Q: What does HSE06 on r²SCAN geometries give for Ge_Zn-doped Zn2SnO4 (P4122) at 6.25% site fraction, 1.5×10²¹ Ge/cm³ (periodic array of neutral dopants, site beside 4 O, at the undoped r2SCAN lattice, site symmetry 2, no spin-orbit coupling) (remark: not checked against measurements; another form is close in energy, and other methods may prefer it)?
A: The host-core-aligned shift of the valence band maximum (VBM) with doping is -0.026 eV, the Bloch spectral weight of the VB edge is 97 % and the atom-projected weight of Ge at the valence band edge E_V is 0.1 %.

Task: estimate the HSE06 on r²SCAN geometries result for heavily cadmium-doped GaAlAs2 (P-4m2) with 12.5% aluminum-site substitution (1.4×10²¹ cm⁻³) (ordered alloy, periodic array of neutral dopants, at the undoped r2SCAN lattice, no spin-orbit coupling) (remark: not checked against measurements).
Answer: host-core-aligned shift of the valence band maximum (VBM) with doping 0.196 eV, Bloch spectral weight of the VB edge 88 %, atom-projected weight of Cd at the valence band edge E_V 4.7 %, doping-induced conduction band edge shift (aligned at the host cores) 0.061 eV, spectral weight retained by the conduction band edge 97 % and proportion of the CBM wavefunction residing on Cd 0.5 %

Q: What does HSE06 on r²SCAN geometries give for anatase TiO2 (I41/amd) with Ge/(Ge+Ti) = 6.25% (1.8×10²¹ cm⁻³) (periodic array of neutral dopants, at the undoped r2SCAN lattice, no spin-orbit coupling) (remark: not checked against measurements)?
A: The host-core-aligned shift of the valence band maximum (VBM) with doping is 0.015 eV, the Bloch spectral weight of the VB edge is 99 %, the atom-projected weight of Ge at the valence band edge E_V is 0.0 %, the doping-induced conduction band edge shift (aligned at the host cores) is 0.084 eV, the spectral weight retained by the conduction band edge is 89 % and the proportion of the CBM wavefunction residing on Ge is 0.0 %.

Q: What does r²SCAN on r²SCAN+rVV10 geometries give for 2H-MoS2 (P63/mmc) with Se on 1% of the S sites (3.7×10²⁰ cm⁻³) (bulk layered crystal, periodic array of neutral dopants, at the undoped r2SCAN+rVV10 lattice, no spin-orbit coupling) (remark: not checked against measurements)?
A: The host-core-aligned shift of the valence band maximum (VBM) with doping is -0.001 eV, the Bloch spectral weight of the VB edge is 100 %, the atom-projected weight of Se at the valence band edge E_V is 0.3 %, the doping-induced conduction band edge shift (aligned at the host cores) is -0.005 eV, the spectral weight retained by the conduction band edge is 100 % and the proportion of the CBM wavefunction residing on Se is 0.4 %.

Task: estimate the TASK on r²SCAN geometries result for P4̅m2 InAlP2 with Se at 6.8×10²⁰ cm⁻³ on 3.12% of P sites (ordered alloy, periodic array of neutral dopants, at the undoped r2SCAN lattice, no spin-orbit coupling) (remark: not checked against measurements).
Answer: host-core-aligned shift of the valence band maximum (VBM) with doping -0.058 eV, Bloch spectral weight of the VB edge 99 %, atom-projected weight of Se at the valence band edge E_V 1.4 %, doping-induced conduction band edge shift (aligned at the host cores) -0.072 eV, spectral weight retained by the conduction band edge 95 % and proportion of the CBM wavefunction residing on Se 2.0 %

Q: What does TASK on r²SCAN geometries give for 4H-SiC (space group P6₃mc) in which Se replaces 6.25% of the C atoms (3.0×10²¹ cm⁻³) (periodic array of neutral dopants, site beside 4 Si (hexagonal), at the undoped r2SCAN lattice, site symmetry 3m, no spin-orbit coupling) (remark: not checked against measurements; the structure may be peculiar to so small a cell; another form is close in energy, and other methods may prefer it)?
A: The host-core-aligned shift of the valence band maximum (VBM) with doping is 0.179 eV, the Bloch spectral weight of the VB edge is 70 % and the atom-projected weight of Se at the valence band edge E_V is 28 %.

Q: What does TASK on r²SCAN geometries give for InGaZnO4 (R3m) with Sb on 4% of the In sites (4.9×10²⁰ cm⁻³) (crystal with Ga and Zn in separate layers, periodic array of neutral dopants, at the undoped r2SCAN lattice, no spin-orbit coupling) (remark: not checked against measurements)?
A: The host-core-aligned shift of the valence band maximum (VBM) with doping is -0.006 eV, the Bloch spectral weight of the VB edge is 100 % and the atom-projected weight of Sb at the valence band edge E_V is 0.0 %.

Task: estimate the TASK on r²SCAN geometries result for α-Ga2O3 (R-3c) with Zr on 3.12% of the Ga sites (1.3×10²¹ cm⁻³) (periodic array of neutral dopants, at the undoped r2SCAN lattice, no spin-orbit coupling) (remark: not checked against measurements).
Answer: host-core-aligned shift of the valence band maximum (VBM) with doping -0.067 eV, Bloch spectral weight of the VB edge 96 %, atom-projected weight of Zr at the valence band edge E_V 0.1 %, doping-induced conduction band edge shift (aligned at the host cores) 0.042 eV, spectral weight retained by the conduction band edge 97 % and proportion of the CBM wavefunction residing on Zr 0.4 %

Task: estimate the r²SCAN result for Pb-substituted R3m InGaZnO4 (Zn-site fraction 6.25%, dopant density 7.7×10²⁰ cm⁻³) (crystal with Ga and Zn in separate layers, periodic array of neutral dopants, at the undoped r2SCAN lattice, site symmetry m, no spin-orbit coupling) (remark: not checked against measurements).
Answer: host-core-aligned shift of the valence band maximum (VBM) with doping -0.041 eV, Bloch spectral weight of the VB edge 92 % and atom-projected weight of Pb at the valence band edge E_V 0.2 %

Task: estimate the LAK on r²SCAN geometries result for diamond (Fd-3m) with 3.12% of the C atoms replaced by N (5.5×10²¹ cm⁻³) (periodic array of neutral dopants, at the undoped r2SCAN lattice, site symmetry 3m, no spin-orbit coupling) (remark: not checked against measurements).
Answer: host-core-aligned shift of the valence band maximum (VBM) with doping -0.076 eV, Bloch spectral weight of the VB edge 93 %, atom-projected weight of N at the valence band edge E_V 6.6 %, energy of the minority-spin valence band edge relative to the majority-spin edge 0.074 eV, doping-induced conduction band edge shift (aligned at the host cores) -0.239 eV and spectral weight retained by the conduction band edge 61 %

Task: estimate the r²SCAN result for S-doped InAlP2 (P4̅m2), 6.25% S_P, 1.4×10²¹ cm⁻³ (ordered alloy, periodic array of neutral dopants, at the undoped r2SCAN lattice, no spin-orbit coupling) (remark: not checked against measurements).
Answer: host-core-aligned shift of the valence band maximum (VBM) with doping -0.108 eV, Bloch spectral weight of the VB edge 95 %, atom-projected weight of S at the valence band edge E_V 1.9 %, doping-induced conduction band edge shift (aligned at the host cores) -0.078 eV, spectral weight retained by the conduction band edge 88 % and proportion of the CBM wavefunction residing on S 4.6 %

Q: What does HSE06 on r²SCAN geometries give for diamond (Fd-3m) with 3.12% of the C atoms replaced by Si (5.5×10²¹ cm⁻³) (periodic array of neutral dopants, at the undoped r2SCAN lattice, no spin-orbit coupling) (remark: not checked against measurements)?
A: The host-core-aligned shift of the valence band maximum (VBM) with doping is 0.212 eV, the Bloch spectral weight of the VB edge is 91 %, the atom-projected weight of Si at the valence band edge E_V is 5.7 %, the doping-induced conduction band edge shift (aligned at the host cores) is -0.112 eV, the spectral weight retained by the conduction band edge is 95 % and the proportion of the CBM wavefunction residing on Si is 9.4 %.

Task: estimate the TASK on r²SCAN geometries result for Ti-substituted R3m InGaZnO4 (Zn-site fraction 4%, dopant density 4.9×10²⁰ cm⁻³) (crystal with Ga and Zn in separate layers, periodic array of neutral dopants, at the undoped r2SCAN lattice, no spin-orbit coupling) (remark: not checked against measurements).
Answer: host-core-aligned shift of the valence band maximum (VBM) with doping -0.031 eV, Bloch spectral weight of the VB edge 83 %, atom-projected weight of Ti at the valence band edge E_V 0.1 %, doping-induced conduction band edge shift (aligned at the host cores) -0.051 eV, spectral weight retained by the conduction band edge 99 % and proportion of the CBM wavefunction residing on Ti 0.2 %

Task: estimate the TASK on r²SCAN geometries result for CdS:In (wurtzite, P6₃mc) with In replacing 1.39% of the Cd atoms (2.8×10²⁰ cm⁻³) (periodic array of neutral dopants, at the undoped r2SCAN+rVV10 lattice, no spin-orbit coupling) (remark: not checked against measurements).
Answer: host-core-aligned shift of the valence band maximum (VBM) with doping -0.019 eV, Bloch spectral weight of the VB edge 99 %, atom-projected weight of In at the valence band edge E_V 0.0 %, doping-induced conduction band edge shift (aligned at the host cores) -0.089 eV, spectral weight retained by the conduction band edge 95 % and proportion of the CBM wavefunction residing on In 4.6 %

Task: estimate the HSE06 on r²SCAN geometries result for anatase TiO2 (I41/amd) with Si/(Si+Ti) = 6.25% (1.8×10²¹ cm⁻³) (periodic array of neutral dopants, at the undoped r2SCAN lattice, no spin-orbit coupling) (remark: not checked against measurements).
Answer: host-core-aligned shift of the valence band maximum (VBM) with doping 0.066 eV, Bloch spectral weight of the VB edge 96 %, atom-projected weight of Si at the valence band edge E_V 0.0 %, doping-induced conduction band edge shift (aligned at the host cores) 0.083 eV, spectral weight retained by the conduction band edge 93 % and proportion of the CBM wavefunction residing on Si 0.1 %

Task: estimate the HSE06 on r²SCAN+rVV10 geometries result for 2H-WS2 (P63/mmc) containing 2.3×10²¹ cm⁻³ substitutional Cl_S defects (6.25% of S sites) (bulk layered crystal, periodic array of neutral dopants, at the undoped r2SCAN+rVV10 lattice, site symmetry 3m, no spin-orbit coupling) (remark: not checked against measurements; another form is close in energy, and other methods may prefer it).
Answer: host-core-aligned shift of the valence band maximum (VBM) with doping -0.083 eV, Bloch spectral weight of the VB edge 96 %, atom-projected weight of Cl at the valence band edge E_V 0.5 %, doping-induced conduction band edge shift (aligned at the host cores) -0.321 eV, spectral weight retained by the conduction band edge 78 % and proportion of the CBM wavefunction residing on Cl 4.3 %

Task: estimate the TASK on r²SCAN geometries result for cubic SiC (3C, F-43m) doped with 7.6×10²⁰ cm⁻³ Pb (1.56% of the C sites) (periodic array of neutral dopants, at the undoped r2SCAN lattice, no spin-orbit coupling) (remark: not checked against measurements).
Answer: host-core-aligned shift of the valence band maximum (VBM) with doping -0.134 eV, Bloch spectral weight of the VB edge 85 %, atom-projected weight of Pb at the valence band edge E_V 1.1 %, doping-induced conduction band edge shift (aligned at the host cores) -0.037 eV, spectral weight retained by the conduction band edge 96 % and proportion of the CBM wavefunction residing on Pb 1.9 %

Q: What does TASK on r²SCAN geometries give for heavily H-doped In2O3 (Ia-3) with 1.04% substitution on the O sublattice (4.8×10²⁰ cm⁻³) (periodic array of neutral dopants, at the undoped r2SCAN lattice, no spin-orbit coupling) (remark: not checked against measurements)?
A: The host-core-aligned shift of the valence band maximum (VBM) with doping is -0.011 eV, the Bloch spectral weight of the VB edge is 97 %, the atom-projected weight of H at the valence band edge E_V is 0.0 %, the doping-induced conduction band edge shift (aligned at the host cores) is 0.062 eV, the spectral weight retained by the conduction band edge is 97 % and the proportion of the CBM wavefunction residing on H is 1.0 %.

Task: estimate the LAK on r²SCAN+rVV10 geometries result for 2H-phase MoS2 (P63/mmc) with 1% Sb-for-S substitution (dopant concentration 3.7×10²⁰ cm⁻³) (bulk layered crystal, periodic array of neutral dopants, at the undoped r2SCAN+rVV10 lattice, no spin-orbit coupling) (remark: not checked against measurements).
Answer: host-core-aligned shift of the valence band maximum (VBM) with doping 0.047 eV, Bloch spectral weight of the VB edge 97 %, atom-projected weight of Sb at the valence band edge E_V 1.8 %, doping-induced conduction band edge shift (aligned at the host cores) 0.004 eV, spectral weight retained by the conduction band edge 98 % and proportion of the CBM wavefunction residing on Sb 0.3 %

Q: What does r²SCAN on r²SCAN+rVV10 geometries give for 2H-phase MoSe2 (P63/mmc) with 1.56% Cl-for-Se substitution (dopant concentration 5.0×10²⁰ cm⁻³) (bulk layered crystal, periodic array of neutral dopants, at the undoped r2SCAN+rVV10 lattice, site symmetry 3m, no spin-orbit coupling) (remark: not checked against measurements; another form is close in energy, and other methods may prefer it)?
A: The host-core-aligned shift of the valence band maximum (VBM) with doping is -0.019 eV, the Bloch spectral weight of the VB edge is 99 %, the atom-projected weight of Cl at the valence band edge E_V is 0.1 %, the doping-induced conduction band edge shift (aligned at the host cores) is -0.068 eV, the spectral weight retained by the conduction band edge is 60 % and the proportion of the CBM wavefunction residing on Cl is 2.5 %.

Q: What does LAK on r²SCAN geometries give for nitrogen-doped CdTe (F-43m) with a dopant concentration of 4.5×10²⁰ atoms/cm³ (3.12% of the tellurium replaced) (periodic array of neutral dopants, at the undoped r2SCAN+rVV10 lattice, no spin-orbit coupling) (remark: not checked against measurements)?
A: The host-core-aligned shift of the valence band maximum (VBM) with doping is 0.007 eV, the Bloch spectral weight of the VB edge is 95 %, the atom-projected weight of N at the valence band edge E_V is 2.3 %, the doping-induced conduction band edge shift (aligned at the host cores) is -0.232 eV, the spectral weight retained by the conduction band edge is 84 % and the proportion of the CBM wavefunction residing on N is 2.9 %.

Task: estimate the TASK on r²SCAN+rVV10 geometries result for 2H-MoS2 (P63/mmc) with Br on 2.08% of the S sites (7.7×10²⁰ cm⁻³) (bulk layered crystal, periodic array of neutral dopants, at the undoped r2SCAN+rVV10 lattice, site symmetry 3m, no spin-orbit coupling) (remark: not checked against measurements; another form is close in energy, and other methods may prefer it; its carriers are neither clearly free nor bound).
Answer: host-core-aligned shift of the valence band maximum (VBM) with doping -0.018 eV, Bloch spectral weight of the VB edge 99 %, atom-projected weight of Br at the valence band edge E_V 0.2 % and energy of the minority-spin valence band edge relative to the majority-spin edge 0.032 eV

Q: What does r²SCAN give for cadmium-doped InSb (F-43m) with a dopant concentration of 4.5×10²⁰ atoms/cm³ (3.12% of the indium replaced) (periodic array of neutral dopants, at the undoped r2SCAN+rVV10 lattice, no spin-orbit coupling) (remark: not checked against measurements)?
A: The host-core-aligned shift of the valence band maximum (VBM) with doping is 0.058 eV, the Bloch spectral weight of the VB edge is 99 %, the atom-projected weight of Cd at the valence band edge E_V is 1.2 %, the doping-induced conduction band edge shift (aligned at the host cores) is 0.064 eV, the spectral weight retained by the conduction band edge is 98 % and the proportion of the CBM wavefunction residing on Cd is 0.9 %.

Q: What does LAK on r²SCAN geometries give for anatase TiO2 (I41/amd) with Ce on 6.25% of the Ti sites (1.8×10²¹ cm⁻³) (periodic array of neutral dopants, at the undoped r2SCAN lattice, no spin-orbit coupling) (remark: not checked against measurements)?
A: The host-core-aligned shift of the valence band maximum (VBM) with doping is -0.036 eV, the Bloch spectral weight of the VB edge is 92 %, the atom-projected weight of Ce at the valence band edge E_V is 2.9 %, the doping-induced conduction band edge shift (aligned at the host cores) is 0.027 eV, the spectral weight retained by the conduction band edge is 85 % and the proportion of the CBM wavefunction residing on Ce is 0.2 %.

Task: estimate the TASK on r²SCAN+rVV10 geometries result for 2H-MoS2 (P63/mmc) with F on 2.08% of the S sites (7.7×10²⁰ cm⁻³) (bulk layered crystal, periodic array of neutral dopants, at the undoped r2SCAN+rVV10 lattice, site symmetry m, no spin-orbit coupling) (remark: not checked against measurements; another form is close in energy, and other methods may prefer it).
Answer: host-core-aligned shift of the valence band maximum (VBM) with doping -0.014 eV, Bloch spectral weight of the VB edge 97 %, atom-projected weight of F at the valence band edge E_V 0.2 %, energy of the minority-spin valence band edge relative to the majority-spin edge 0.021 eV, doping-induced conduction band edge shift (aligned at the host cores) 0.006 eV and spectral weight retained by the conduction band edge 82 %

Q: What does r²SCAN give for P63mc AlN containing 1.3×10²¹ cm⁻³ of Ge_Al substitutional defects (2.78% of Al sites) (periodic array of neutral dopants, at the undoped r2SCAN lattice, no spin-orbit coupling) (remark: not checked against measurements)?
A: The host-core-aligned shift of the valence band maximum (VBM) with doping is -0.004 eV, the Bloch spectral weight of the VB edge is 96 %, the atom-projected weight of Ge at the valence band edge E_V is 0.7 % and the energy of the minority-spin valence band edge relative to the majority-spin edge is 0.038 eV.

Task: estimate the HSE06 on r²SCAN geometries result for beryllium-doped SiGe (F-43m) with a dopant concentration of 7.3×10²⁰ atoms/cm³ (3.12% of the silicon replaced) (ordered alloy, periodic array of neutral dopants, at the undoped r2SCAN lattice, no spin-orbit coupling) (remark: not checked against measurements).
Answer: host-core-aligned shift of the valence band maximum (VBM) with doping 0.226 eV, Bloch spectral weight of the VB edge 95 %, atom-projected weight of Be at the valence band edge E_V 3.0 %, doping-induced conduction band edge shift (aligned at the host cores) 0.090 eV, spectral weight retained by the conduction band edge 99 % and proportion of the CBM wavefunction residing on Be 0.4 %

Task: estimate the TASK on r²SCAN geometries result for In-substituted α-Ga2O3 (R-3c) ([In] = 1.3×10²¹ cm⁻³, 3.12% of Ga sites) (periodic array of neutral dopants, at the undoped r2SCAN lattice, no spin-orbit coupling) (remark: not checked against measurements).
Answer: host-core-aligned shift of the valence band maximum (VBM) with doping -0.002 eV, Bloch spectral weight of the VB edge 98 %, atom-projected weight of In at the valence band edge E_V 2.2 %, doping-induced conduction band edge shift (aligned at the host cores) 0.003 eV, spectral weight retained by the conduction band edge 100 % and proportion of the CBM wavefunction residing on In 2.3 %

Task: estimate the LAK on r²SCAN geometries result for AlN (P63mc) with O on 1.39% of the N sites (6.7×10²⁰ cm⁻³) (periodic array of neutral dopants, at the undoped r2SCAN lattice, no spin-orbit coupling) (remark: not checked against measurements).
Answer: host-core-aligned shift of the valence band maximum (VBM) with doping -0.027 eV, Bloch spectral weight of the VB edge 98 %, atom-projected weight of O at the valence band edge E_V 0.2 %, doping-induced conduction band edge shift (aligned at the host cores) -0.196 eV, spectral weight retained by the conduction band edge 87 % and proportion of the CBM wavefunction residing on O 4.0 %

Q: What does r²SCAN give for heavily phosphorus-doped Si3Ge (P-4m2, doping concentration 3.8 × 10²⁰ cm⁻³, 1.04% of the Si sublattice) (ordered alloy, periodic array of neutral dopants, site beside 4 Si, at the undoped r2SCAN lattice, site symmetry -42m, no spin-orbit coupling) (remark: not checked against measurements; another form is close in energy, and other methods may prefer it)?
A: The host-core-aligned shift of the valence band maximum (VBM) with doping is -0.025 eV, the Bloch spectral weight of the VB edge is 99 %, the atom-projected weight of P at the valence band edge E_V is 0.5 %, the doping-induced conduction band edge shift (aligned at the host cores) is -0.023 eV, the spectral weight retained by the conduction band edge is 100 % and the proportion of the CBM wavefunction residing on P is 0.7 %.

Q: What does r²SCAN on r²SCAN+rVV10 geometries give for P_Se-substituted γ-InSe (R3m) at an P fraction of 2% on the Se site, 3.4×10²⁰ cm⁻³ (bulk layered crystal, periodic array of neutral dopants, site beside 3 In (in its layer's lower half, along z), at the undoped r2SCAN+rVV10 lattice, site symmetry 3m, no spin-orbit coupling) (remark: not checked against measurements; another form is close in energy, and other methods may prefer it)?
A: The host-core-aligned shift of the valence band maximum (VBM) with doping is 0.090 eV, the Bloch spectral weight of the VB edge is 92 %, the atom-projected weight of P at the valence band edge E_V is 6.5 %, the doping-induced conduction band edge shift (aligned at the host cores) is 0.037 eV, the spectral weight retained by the conduction band edge is 99 % and the proportion of the CBM wavefunction residing on P is 0.8 %.

Q: What does r²SCAN give for Sb_Zn-doped Zn2SnO4 (P4122) at 6.25% site fraction, 1.5×10²¹ Sb/cm³ (periodic array of neutral dopants, site beside 4 O, at the undoped r2SCAN lattice, site symmetry 2, no spin-orbit coupling) (remark: not checked against measurements)?
A: The host-core-aligned shift of the valence band maximum (VBM) with doping is -0.057 eV, the Bloch spectral weight of the VB edge is 95 %, the atom-projected weight of Sb at the valence band edge E_V is 0.1 %, the doping-induced conduction band edge shift (aligned at the host cores) is 0.581 eV, the spectral weight retained by the conduction band edge is 57 % and the proportion of the CBM wavefunction residing on Sb is 12 %.